PBE+U run on MnCoF4, slab cut parallel to the (100) plane, about 10 Å thick ({110} on the underlying tetragonal axes), with Cl for the outermost F finished: magnetization M = 1.3 μB per atom
DFT (PBE) run on L10-ordered MnGa finished: magnetization M = 1.2 μB per atom
DFT (PBE) run on Ni3In [Pm-3m], (111) surface, 4.3 Å film finished: magnetization M = 0.3 μB per atom
DFT (PBE) run on half-Heusler MnNiAs finished: magnetization M = 1.3 μB per atom